Crystal, Symmetry, Case, Method, Remark, Result
TaNbCN, R3m, -, MACE-MPA-0 (machine-learned potential), -, atomic volume 11 Å³/atom
Mn3Sn, P63/mmc, "(0001) slab, d_slab = 4.2 Å", RPBE, -, computed Eg 0.0 eV
Ti6CN5, C2/m, -, GFN1-xTB (tight binding), -, bulk modulus B 242 GPa
dhcp Cu, -, "(0001) slab, d_slab = 14.5 Å", PBEsol, -, average DOS within approximately ±0.2 eV of the Fermi level 0.333 states/eV per atom
ZnO, -, "film, in (10-10) orientation,, ca. 11 Å thick, outermost zinc exchanged for nickel", PBE, -, E_vac − EF 5.4 eV
In6P5As, C222, "Zn substituting for In (next to 1 As and 3 P), 1 in 12", LDA, doubtful: it includes the strain energy of another functional's geometry, substitution energy E_sub 0.6 eV
InGa3Se2S2, P3m1, -, PBE+D3(BJ), -, lattice parameter a 3.750 angstrom; c lattice constant 15.88 angstrom
Rh3Co2Ru7, P-62m, -, SevenNet-0 (machine-learned potential), -, polycrystalline transverse sound velocity 2.005 km s⁻¹; Debye temperature from elastic wave velocities 282.9 K